First-principles data

DFT (r2SCAN) gives CSi<sub>3</sub>Ge<sub>4</sub> (space group P3m1, no. 156) an enthalpy of formation of 0.29 eV/atom.
DFT (r2SCAN) predicts that full-Heusler MnRh<sub>2</sub>Ti has an enthalpy of formation of -0.77 eV/atom.
hybrid DFT (HSE06) gives AuIn (space group P6<sub>3</sub>/mmc, no. 194) (remark: doubtful: it includes the strain energy of another functional's geometry) an enthalpy of formation of -0.23 eV/atom. Experimentally, AuIn (phase not stated) has a formation enthalpy of -10.8 kcal/mol, or -0.234 eV/atom (298.15 K).
DFT (r2SCAN) predicts that TaSi<sub>5</sub>C<sub>6</sub> (space group P3m1, no. 156) has an enthalpy of formation of -0.20 eV/atom.
SCAN+rVV10 gives HfV<sub>2</sub>S<sub>2</sub>Se<sub>4</sub> (space group P3m1, no. 156) (remark: doubtful: it includes the strain energy of another functional's geometry) an enthalpy of formation of -1.09 eV/atom.
MS1 predicts that ScPb2TaO6 (space group Amm2) has an enthalpy of formation of -2.40 eV/atom.
revTPSS gives ScAuGaAl<sub>4</sub> (space group P4/mmm, no. 123) an enthalpy of formation of -0.31 eV/atom.
hybrid DFT (HSE06) predicts that Zr4N (space group Pm-3m) (remark: doubtful: it includes the strain energy of another functional's geometry) has an enthalpy of formation of -0.77 eV/atom.
AM05 gives Cd<sub>4</sub>HgS<sub>2</sub>Se<sub>3</sub> (space group R3m, no. 160) an enthalpy of formation of -0.53 eV/atom.
hybrid DFT (HSE06) predicts that InAl3AsPSb2 (space group Cm) has an enthalpy of formation of -0.36 eV/atom.
DFT (PBEsol) predicts that MgLaCu<sub>2</sub> (space group Fm-3m, no. 225) has an enthalpy of formation of -0.11 eV/atom.
SCAN+rVV10 gives Cs2InAs (space group Amm2) an enthalpy of formation of -0.45 eV/atom.
vdW-DF3-opt1 predicts that HfIrSn (space group F-43m, no. 216) has an enthalpy of formation of -0.70 eV/atom.
MS2 predicts that LaAgO2 (space group P63/mmc) (remark: doubtful: it includes the strain energy of another functional's geometry) has an enthalpy of formation of -2.17 eV/atom.
r2SCAN+D4 predicts that AgZnGaS<sub>3</sub> (space group Cm, no. 8) (remark: doubtful: it includes the strain energy of another functional's geometry) has an enthalpy of formation of -0.77 eV/atom.
DFT (LDA) predicts that Sc<sub>2</sub>Se (space group P4/nmm, no. 129) (remark: doubtful: it includes the strain energy of another functional's geometry) has an enthalpy of formation of -1.10 eV/atom.
hybrid DFT (HSE06) gives BaSrCdSb<sub>2</sub> (space group Cmc2<sub>1</sub>, no. 36) an enthalpy of formation of -1.04 eV/atom.
rVV10 gives As2S2Te (space group R3m) an enthalpy of formation of -0.14 eV/atom.
DFT (PBEsol) gives Mg<sub>2</sub>PtSi (space group P6<sub>3</sub>/mmc, no. 194) an enthalpy of formation of -0.64 eV/atom.
DFT (PBEsol) gives NbRh (space group P4/mmm, no. 123) an enthalpy of formation of -0.43 eV/atom.
OFR2 gives Ni<sub>2</sub>CuIn (space group P4/mmm, no. 123) an enthalpy of formation of -0.08 eV/atom.
rVV10 predicts that Co<sub>2</sub>CrS<sub>4</sub> (space group P-42m, no. 111) has an enthalpy of formation of -0.57 eV/atom.
DFT (LDA) gives Ag<sub>2</sub>Al (space group P2<sub>1</sub>/m, no. 11) an enthalpy of formation of -0.12 eV/atom.
TM predicts that NaAuO<sub>2</sub> (space group C2/m, no. 12) has an enthalpy of formation of -0.84 eV/atom.
DFT (LDA) gives In<sub>4</sub>GaP<sub>3</sub>Sb<sub>2</sub> (space group R3m, no. 160) (remark: doubtful: it includes the strain energy of another functional's geometry) an enthalpy of formation of -0.08 eV/atom.
DFT (r2SCAN) predicts that cubic perovskite BaNbO<sub>3</sub> has an enthalpy of formation of -3.12 eV/atom.
hybrid DFT (HSE06) gives Ir3Pb2Al (space group P4/mmm) an enthalpy of formation of -0.01 eV/atom.
SCAN gives BaMg2Au (space group R3m) (remark: doubtful: it includes the strain energy of another functional's geometry) an enthalpy of formation of -0.53 eV/atom.
DFT (PBEsol) gives KAcTe<sub>2</sub> (space group P6<sub>3</sub>/mmc, no. 194) an enthalpy of formation of -1.44 eV/atom.
PET-OMAD-S (machine-learned potential) predicts that Ti<sub>3</sub>MoIr<sub>2</sub> (space group Cmmm, no. 65) has an enthalpy of formation of -0.72 eV/atom.
DFT (LDA) predicts that ScPtAgIn (space group F-43m, no. 216) has an enthalpy of formation of -0.70 eV/atom.
hybrid DFT (HSE06) gives SrGeAs<sub>2</sub>O<sub>8</sub> (space group C2/m, no. 12) an enthalpy of formation of -1.77 eV/atom.